First-principles data

Within r²SCAN with HSE06 band edges, Ta at an interstitial site in tausonite (O₃SrTi) (under the most favourable growth conditions for the dopant, Δμ_Ta = 0 eV relative to the elemental phase) (remark: a lower state may be missing; an unsure finite-size correction; not checked against measurements) is found to have a defect formation energy ΔHD,q (q = +5, EF = EV) of -9.84 eV and a formation energy for EF in the middle of the band gap of -1.52 eV.
A Rh substitutional in Ge (dopant-favourable growth limit, (Δμ_Rh, Δμ_Ge) = (-1.12, 0) eV with respect to the elements) was studied in r²SCAN with HSE06 band edges (remark: an unsure finite-size correction; not checked against measurements), where its defect formation energy ΔHD,q (q = +1, EF = EV) equals 1.64 eV, its defect formation energy ΔHD,q (q = 0, EF = EV) equals 1.74 eV, its defect formation energy ΔHD,q (q = -1, EF = EV) equals 2.17 eV, its defect formation energy ΔHD,q (q = -2, EF = EV) equals 3.03 eV, its defect formation energy ΔHD,q (q = -3, EF = EV) equals 4.24 eV and its formation energy for EF in the middle of the band gap equals 1.74 eV.
Within r²SCAN with HSE06 band edges, Cr at an interstitial site in cuprite (Cu₂O) (under the most favourable growth conditions for the dopant, Δμ_Cr = -3.96 eV relative to the elemental phase) (remark: a lower state may be missing; the guest may have taken a host atom's site; not checked against measurements) is found to have a defect formation energy ΔHD,q (q = +2, EF = EV) of 3.98 eV, a defect formation energy ΔHD,q (q = +1, EF = EV) of 4.49 eV and a formation energy for EF in the middle of the band gap of 5.51 eV.
Within r²SCAN with HSE06 band edges, Mg on Ga's site in zinc-blende GaP in F-43m (in the growth that favours it most, with chemical potentials relative to the elements of -1.25 eV for Mg and -0.86 eV for Ga) (remark: not checked against measurements) is found to have a defect formation energy ΔHD,q (q = -1, EF = EV) of 1.58 eV and a formation energy for EF in the middle of the band gap of 0.45 eV.
Ni at an interstitial site in AlAs (under the most favourable growth conditions for the dopant, Δμ_Ni = -0.35 eV relative to the elemental phase) was studied in r²SCAN with HSE06 band edges (remark: a lower state may be missing; the defect may not keep this charge in a larger cell; not checked against measurements), where its defect formation energy ΔHD,q (q = -1, EF = EV) equals 4.27 eV.
Ar at an interstitial site in cubic diamond (C) (under the most favourable growth conditions for the dopant, Δμ_Ar = 0 eV relative to the elemental phase) was studied in r²SCAN with HSE06 band edges (remark: a lower state may be missing; an unsure finite-size correction; not checked against measurements), where its defect formation energy ΔHD,q (q = +2, EF = EV) equals 25.33 eV.
Within r²SCAN+rVV10 with HSE06 band edges + a hydrogenic model with r²SCAN's band mass, Au at an interstitial site in romarchite (OSn) (under the most favourable growth conditions for the dopant, Δμ_Au = -0.32 eV relative to the elemental phase) (remark: an unsure finite-size correction; a lower state may be missing; not checked against measurements) is found to have a defect formation energy ΔHD,q (q = 0, EF = EV) of 2.46 eV.
Na at an interstitial site in alpha-GeTe (under the most favourable growth conditions for the dopant, Δμ_Na = -1.84 eV relative to the elemental phase) was studied in r²SCAN+rVV10 with HSE06 band edges (remark: a lower state may be missing; not checked against measurements), where its defect formation energy ΔHD,q (q = +1, EF = EV) equals 1.77 eV and its formation energy for EF in the middle of the band gap equals 2.13 eV.
Within r²SCAN with HSE06 band edges, interstitial Mo in ferroelectric LiNbO3 in R3c (in the growth that favours it most, with chemical potentials relative to the elements of 0 eV for Mo) (remark: a lower state may be missing; not checked against measurements) is found to have a defect formation energy ΔHD,q (q = +2, EF = EV) of -5.26 eV, a defect formation energy ΔHD,q (q = +1, EF = EV) of -1.23 eV and a defect formation energy ΔHD,q (q = 0, EF = EV) of 2.65 eV.
Within HSE06, Si on the Se site in SeZn (each chemical potential set to the energy per atom of the pure element) (remark: not checked against measurements) is found to have a defect formation energy ΔHD,q (q = -2, EF = EV) of 7.76 eV.
Mo at an interstitial site in AlN (under the most favourable growth conditions for the dopant, Δμ_Mo = 0 eV relative to the elemental phase) was studied in r²SCAN with HSE06 band edges (remark: a lower state may be missing; an unsure finite-size correction; the guest may have taken a host atom's site; not checked against measurements), where its defect formation energy ΔHD,q (q = +5, EF = EV) equals 0.75 eV and its defect formation energy ΔHD,q (q = +4, EF = EV) equals 0.85 eV.
Si on Hf's site in HfZrO4 in Cmmm (in the growth that favours it most, with chemical potentials relative to the elements of -7.11 eV for Si and -9.21 eV for Hf) was studied in r²SCAN with HSE06 band edges + a polaron self-interaction correction (remark: the host itself is unstable; the chemical potentials are unsure; not checked against measurements), where its defect formation energy ΔHD,q (q = +1, EF = EV) equals 1.50 eV.
Within r²SCAN with HSE06 band edges, B at an interstitial site in rhombohedral BaO₃Ti (under the most favourable growth conditions for the dopant, Δμ_B = -0.6 eV relative to the elemental phase) (remark: a lower state may be missing; not checked against measurements) is found to have a defect formation energy ΔHD,q (q = +3, EF = EV) of -6.99 eV and a formation energy for EF in the middle of the band gap of -1.06 eV.
Within r²SCAN+rVV10 with HSE06 band edges + a hydrogenic model with r²SCAN's band mass, Al at an interstitial site in 2H-MoTe₂ (under the most favourable growth conditions for the dopant, Δμ_Al = -0.78 eV relative to the elemental phase) (remark: a lower state may be missing; not checked against measurements) is found to have a defect formation energy ΔHD,q (q = 0, EF = EV) of 3.05 eV.
As on the C site in CN₄Si₂ in Aea2 (Δμ_As = 0 eV, Δμ_C = 0 eV, relative to the elemental phases) was studied in r²SCAN with HSE06 band edges (remark: the host itself is unstable; the chemical potentials are unsure; not converged with the cell's size; not checked against measurements), where its defect formation energy ΔHD,q (q = +1, EF = EV) equals 2.54 eV, its defect formation energy ΔHD,q (q = -1, EF = EV) equals 4.98 eV and its formation energy for EF in the middle of the band gap equals 2.10 eV.
Na at an interstitial site in 3R-InSe (under the most favourable growth conditions for the dopant, Δμ_Na = -1.44 eV relative to the elemental phase) was studied in r²SCAN+rVV10 with HSE06 band edges + a hydrogenic model with r²SCAN's band mass (remark: a lower state may be missing; not checked against measurements), where its defect formation energy ΔHD,q (q = 0, EF = EV) equals 0.61 eV.
Within r²SCAN+rVV10 with HSE06 band edges, C on the B site in hexagonal BN (dopant-favourable growth limit, (Δμ_C, Δμ_B) = (0, -1.77) eV with respect to the elements) (remark: not checked against measurements) is found to have a defect formation energy ΔHD,q (q = +1, EF = EV) of -0.81 eV, a defect formation energy ΔHD,q (q = 0, EF = EV) of 2.66 eV, a defect formation energy ΔHD,q (q = -1, EF = EV) of 7.96 eV and a formation energy for EF in the middle of the band gap of 1.95 eV.
As on the Ge site in orthorhombic GeSe (dopant-favourable growth limit, (Δμ_As, Δμ_Ge) = (-0.16, 0) eV with respect to the elements) was studied in r²SCAN+rVV10 with HSE06 band edges (remark: not checked against measurements), where its defect formation energy ΔHD,q (q = +1, EF = EV) equals 0.32 eV, its defect formation energy ΔHD,q (q = 0, EF = EV) equals 1.37 eV, its defect formation energy ΔHD,q (q = -1, EF = EV) equals 2.19 eV and its formation energy for EF in the middle of the band gap equals 1.00 eV.
Within r²SCAN with HSE06 band edges, Mg on the B site in cubic AsB (dopant-favourable growth limit, (Δμ_Mg, Δμ_B) = (-1.51, -0.24) eV with respect to the elements) (remark: not checked against measurements) is found to have a defect formation energy ΔHD,q (q = -1, EF = EV) of 4.65 eV and a formation energy for EF in the middle of the band gap of 3.73 eV.
Mg at an interstitial site in rhombohedral Sb₂Te₃ (under the most favourable growth conditions for the dopant, Δμ_Mg = -1.83 eV relative to the elemental phase) was studied in r²SCAN+rVV10 with HSE06 band edges (remark: an unsure finite-size correction; a lower state may be missing; not checked against measurements), where its defect formation energy ΔHD,q (q = +2, EF = EV) equals 0.80 eV and its formation energy for EF in the middle of the band gap equals 1.24 eV.
Within HSE06, Ni on the Zr site in O₂Zr in P4₂/nmc (each chemical potential set to the energy per atom of the pure element) (remark: a hybrid suits this metal reservoir poorly; not checked against measurements) is found to have a defect formation energy ΔHD,q (q = -3, EF = EV) of 18.65 eV and a defect formation energy ΔHD,q (q = -4, EF = EV) of 24.02 eV.
Hf on the Ga site in ordered Ga₀.₁₂₅Al₀.₈₇₅N in Cm (ordered phase of the alloy, optimal growth conditions for incorporation, chemical potentials of -2.63 eV (Hf) and 0 eV (Ga) relative to their elemental references) was studied in r²SCAN with HSE06 band edges + a polaron self-interaction correction (remark: not checked against measurements), where its defect formation energy ΔHD,q (q = 0, EF = EV) equals 3.12 eV.
Sc on In's site in bixbyite In2O3 in Ia-3 (on the 24d site with 6 O neighbours at a mean 2.19 Å, in the growth that favours it most, with chemical potentials relative to the elements of -5.05 eV for Sc and -0.02 eV for In) was studied in r²SCAN with HSE06 band edges (remark: not checked against measurements), where its defect formation energy ΔHD,q (q = 0, EF = EV) equals 0.23 eV and its formation energy for EF in the middle of the band gap equals 0.23 eV.
Within r²SCAN with HSE06 band edges, Ru on the Ti site in macedonite (O₃PbTi) (dopant-favourable growth limit, (Δμ_Ru, Δμ_Ti) = (0, -6.58) eV with respect to the elements) (remark: not checked against measurements) is found to have a defect formation energy ΔHD,q (q = -4, EF = EV) of 12.09 eV and a formation energy for EF in the middle of the band gap of 0.85 eV.
Within r²SCAN with HSE06 band edges, Cl on the O site in rutile O₂Sn (dopant-favourable growth limit, (Δμ_Cl, Δμ_O) = (-1.71, -2.81) eV with respect to the elements) (remark: not converged with the cell's size; not checked against measurements) is found to have a defect formation energy ΔHD,q (q = +1, EF = EV) of -0.17 eV and a formation energy for EF in the middle of the band gap of 1.26 eV.
Within r²SCAN with HSE06 band edges, B at an interstitial site in B-O₅Ta₂ in C2/c (under the most favourable growth conditions for the dopant, Δμ_B = -0.82 eV relative to the elemental phase) (remark: a lower state may be missing; not checked against measurements) is found to have a defect formation energy ΔHD,q (q = +3, EF = EV) of -9.64 eV and a formation energy for EF in the middle of the band gap of -2.53 eV.
Within r²SCAN with HSE06 band edges, C on the Al site in alpha-AlF₃ (dopant-favourable growth limit, (Δμ_C, Δμ_Al) = (0, -7.98) eV with respect to the elements) (remark: not checked against measurements) is found to have a defect formation energy ΔHD,q (q = +1, EF = EV) of 0.57 eV, a defect formation energy ΔHD,q (q = 0, EF = EV) of 6.32 eV, a defect formation energy ΔHD,q (q = -1, EF = EV) of 12.58 eV and a formation energy for EF in the middle of the band gap of 5.83 eV.
Within r²SCAN+rVV10 with HSE06 band edges, B at an interstitial site in 2H-S₂W in P6₃/mmc (under the most favourable growth conditions for the dopant, Δμ_B = -0.2 eV relative to the elemental phase) (remark: a lower state may be missing; not checked against measurements) is found to have a defect formation energy ΔHD,q (q = +3, EF = EV) of 3.71 eV, a defect formation energy ΔHD,q (q = +2, EF = EV) of 3.57 eV, a defect formation energy ΔHD,q (q = +1, EF = EV) of 3.56 eV, a defect formation energy ΔHD,q (q = 0, EF = EV) of 3.92 eV, a defect formation energy ΔHD,q (q = -1, EF = EV) of 4.50 eV and a formation energy for EF in the middle of the band gap of 3.71 eV.
N on O's site in rutile TiO2 in P42/mnm (in the growth that favours it most, with chemical potentials relative to the elements of -1.03 eV for N and -3.54 eV for O) was studied in r²SCAN with HSE06 band edges (remark: not checked against measurements), where its defect formation energy ΔHD,q (q = +4, EF = EV) equals -3.22 eV, its defect formation energy ΔHD,q (q = +2, EF = EV) equals 0.07 eV, its defect formation energy ΔHD,q (q = +1, EF = EV) equals 1.53 eV, its defect formation energy ΔHD,q (q = 0, EF = EV) equals 2.48 eV, its defect formation energy ΔHD,q (q = -1, EF = EV) equals 3.73 eV and its formation energy for EF in the middle of the band gap equals 2.05 eV.
Within r²SCAN with HSE06 band edges, Ca on the Al site in sapphire (Al₂O₃) (dopant-favourable growth limit, (Δμ_Ca, Δμ_Al) = (-5.62, -6.62) eV with respect to the elements) (remark: not checked against measurements) is found to have a defect formation energy ΔHD,q (q = +1, EF = EV) of 4.34 eV, a defect formation energy ΔHD,q (q = -1, EF = EV) of 5.55 eV and a formation energy for EF in the middle of the band gap of 1.49 eV.
Within r²SCAN+rVV10 with HSE06 band edges, C on Te's site in trigonal Te in P3121 (in the growth that favours it most, with chemical potentials relative to the elements of 0 eV for C and 0 eV for Te) (remark: an unsure finite-size correction; not checked against measurements) is found to have a defect formation energy ΔHD,q (q = 0, EF = EV) of 4.28 eV, a defect formation energy ΔHD,q (q = -1, EF = EV) of 4.52 eV, a defect formation energy ΔHD,q (q = -2, EF = EV) of 4.88 eV and a formation energy for EF in the middle of the band gap of 4.21 eV.
Within r²SCAN with HSE06 band edges, Zn at an interstitial site in fluorite CaF₂ (under the most favourable growth conditions for the dopant, Δμ_Zn = 0 eV relative to the elemental phase) (remark: a lower state may be missing; not checked against measurements) is found to have a defect formation energy ΔHD,q (q = +2, EF = EV) of -7.25 eV, a defect formation energy ΔHD,q (q = +1, EF = EV) of -1.24 eV, a defect formation energy ΔHD,q (q = 0, EF = EV) of 4.67 eV, a defect formation energy ΔHD,q (q = -1, EF = EV) of 13.50 eV, a defect formation energy ΔHD,q (q = -2, EF = EV) of 22.01 eV and a formation energy for EF in the middle of the band gap of 2.19 eV.